| Compound | System | Theory | Remark | Change in adsorption energy from the clean surface (positive if weaker) [eV] |
|---|---|---|---|---|
| NH3 adsorbed on the Ru(10-15) surface with 1.8 preadsorbed Cp ligands per nm² | cell cross-section 1.69 nm^2 | r²SCAN+rVV10//rev-vdW-DF2 | the same calculation in rev-vdW-DF2 missed its lab check on clean surfaces; the clean surface's cell may differ in width | 0.33 |
| RhCl(PF3)2 adsorbed on Rh(211) precovered with 7.3 CO per nm² | 1.78 nm² cell | rev-vdW-DF2 | this method missed its lab check on clean surfaces; it may split as it lands; a bond is so stretched that an adsorbate may be little more than its pieces; an adsorbed state may be short-lived | 1.10 |
| AlH3(N(CH3)3) adsorbed on Mo(110) precovered with 3.6 N(CH3)2 per nm² | cell cross-section 1.12 nm^2 | rev-vdW-DF2 | this method missed its lab check on clean surfaces; the layer rearranges into a higher form than its reference, and a lower one may exist; it may split as it lands; an adsorbed state may be short-lived | 1.29 |
| Mo((CH3)3CN)2(N(CH3)2)2 adsorbed on Si-terminated tetragonal MoSi2(112) precovered with 2.4 N(CH3)2 per nm² | cell cross-section 1.65 nm^2 | RPBE//rev-vdW-DF2 | the same calculation in rev-vdW-DF2 missed its lab check on clean surfaces; it binds differently on the clean surface | 2.01 |
| H2 adsorbed on Si-terminated Mo3Si(110) precovered with 8.9 Si per nm² | 1.35 nm² cell | r²SCAN+rVV10//rev-vdW-DF2 | the same calculation in rev-vdW-DF2 missed its lab check on clean surfaces; it binds differently on the clean surface | 0.38 |
| CH3CHOH adsorbate on Ir(111) with a preadsorbed Me-amd density of 2.5 nm⁻² | 1.61 nm² cell, Me-amd: N,N'-dimethylacetamidinate | optB88-vdW//rev-vdW-DF2 | the same calculation in rev-vdW-DF2 missed its lab check on clean surfaces; the clean surface's cell may differ in width | 0.12 |
| CoCl adsorbed on Co/Si-terminated CoSi(100) precovered with 13.7 Si per nm² | 1.17 nm² cell | r²SCAN+rVV10//rev-vdW-DF2 | the same calculation in rev-vdW-DF2 missed its lab check on clean surfaces; the surface itself rearranges; the layer rearranges into a higher form than its reference, and a lower one may exist; the energy of spin polarization is rev-vdW-DF2's; the slab's lower magnetic state isn't used | -0.89 |
| Ti(CH3)Cl3* on Si-terminated C54-TiSi2(111) precovered with 8.8 Si*/nm² | cell cross-section 1.36 nm^2 | RPBE//rev-vdW-DF2 | the same calculation in rev-vdW-DF2 missed its lab check on clean surfaces; an adsorbed state may be short-lived | 0.48 |